Computed values

formula	symmetry	case	functional	remark	¹¹B Fermi contact term A_iso [MHz]	b(¹¹B) (A∥ = a + 2b) [MHz]
BN	F-43m, cubic	vacancy–S defect pair (Vac_{N}–S_{N}), charge +1, spin 1/2, about Cs symmetry, nucleus: B with 4 N at 1.55 to 1.56 Å, 2.48 Å from the atom with the most spin, mean of 3 alike	HSE06	a lower, rearranged state exists; in a test radical the isotropic part was over 25% off the all-electron value	8.29	1.05